## clean TiN(100), dicarbonyl(cyclopentadienyl)(ethyl)ruthenium adsorbed on a full inhibitor layer of butanethiol (bound by BuSH → C4H9S* + ½ H2; 5.6 per nm²), 1.78 nm² supercell
r2SCAN+rVV10 results
remark: not checked against measurements; its electronic state is in doubt; the reference layer relaxed to a lower form
molecular E_ads, negative for exothermic adsorption: -0.38 eV

## methylated a-SiO₂ slab modeling SiOCH, bearing 2.8 Si-CH₃ groups and 1.4 OH groups per nm², reaction O-H* + Ru(tmm)(CO)3 → O-Ru(CO)3(tmm·H)* (Ru(tmm)(CO)3 = tricarbonyl(trimethylenemethane)ruthenium) at a full inhibitor layer of (3-aminopropyl)triethoxysilane (bound by APTES + H* → SiC7H18NO2* + C2H6O; 0.7 per nm²), surface cell area 1.45 nm², p = 10 Pa
transition-state theory on optB88-vdW//r2SCAN+rVV10 results
remark: not checked against measurements; one patch of a glass that a learned potential made; the product can fall back, so it assumes a further step that takes 1 s; the slab may have a lower form; with estimated vibrations
lg(r_net / s⁻¹) per site, competing pathways excluded, T = 150 °C: -10.6
lg(r_net / s⁻¹) per site, competing pathways excluded, T = 250 °C: -11.2
lg(r_net / s⁻¹) per site, competing pathways excluded, T = 350 °C: -11.6

## clean (101̄0) surface of ruthenium, reaction Ru(EtCp)2 → C14H17Ru* + H* (by C-H scission; Ru(EtCp)2 = bis(ethylcyclopentadienyl)ruthenium) at a full inhibitor layer of aniline (bound by aniline → C6H6N* + ½ H2; 3.3 per nm²), 0.92 nm² supercell
optB88-vdW//r2SCAN+rVV10 results
remark: not checked against measurements; crowded by its periodic images; its electronic state is in doubt; r2SCAN+rVV10's magnetism here may be an artefact; the inhibitors move aside, over an unknown barrier
energy barrier with respect to the adsorbed state: 2.17 eV

## a-HfO₂ (6.7 OH/nm²), reaction Hf(NMe2)4 → HfC8H24N4(H)* (in which the surface's O-H bond parts, with what it took from the surface in brackets; Hf(NMe2)4 = tetrakis(dimethylamido)hafnium) at a full inhibitor layer of 1,2-ethanedithiol (bound by ethanedithiol + OH* → C2H5S2* + H2O; 3.3 per nm²), surface cell area 1.19 nm², p = 10 Pa
transition-state theory on HSE06-D3(BJ)//r2SCAN+rVV10 results
remark: not checked against measurements; one patch of a glass that a learned potential made; other bonds change too; the product can fall back, so it assumes a further step that takes 1 s; with estimated vibrations
lg(r_net / s⁻¹) per site, competing pathways excluded, T = 150 °C: -6.8
lg(r_net / s⁻¹) per site, competing pathways excluded, T = 250 °C: -9.5
lg(r_net / s⁻¹) per site, competing pathways excluded, T = 350 °C: -11.3